With r²SCAN shifted to the HSE06 gap, we obtain for NdPaO4 in R-3m a refractive index at 589 nm (across c) of 2.16 and a refractive index at 589 nm (along c) of 2.20. With r²SCAN+U, we obtain for BiMnO5As in P-1, no. 2 an electrons per atom (filled shells, As 4s) of 0.5, a band centre from the valence band top (filled shells, As 4s) of -9.68 eV, an electrons per atom (filled shells, As 4p) of 1.2, a band centre from the valence band top (filled shells, As 4p) of -6.05 eV, an electrons per atom (filled shells, O 2p) of 5.0 and a band centre from the valence band top (filled shells, O 2p) of -3.77 eV. Calculations on In2Zn3F8 in C2/m, no. 12 with HSE06 yield a computed band gap of 3.5 eV. Calculations on SnRhHo in P-62m, no. 189 with r2SCAN yield a unscreened plasma energy of free electrons of 3.38 eV, a least unscreened plasma energy over polarisations of 2.82 eV, a lowest plasmon of 14.87 eV, a sunlight absorbed by an opaque piece of 50 %, a daylight through a 10 nm film of 25 % and a width of hyperbolic range of 0.00 eV.